amorphous phase of InGaZnO4 (270 K/ps quench), O atom (bonded to 1 In and 2 Ga; 2.28 Å from the defect) at an O vacancy holding two H (charge +2; as one H on metal and a hydroxyl; the missing O was bonded to 1 In, 1 Ga and 2 Zn; nearest metals Ga at 1.8 Å, In at 2.1 Å, Zn at 2.4 Å, Zn at 2.5 Å and In at 3.5 Å) / HSE06 on r2SCAN geometries (remark: such values missed their lab check; a learned potential made the glass; the sign means little, as η is near 1) / oxygen-17 quadrupolar coupling C_Q: 3.80 MHz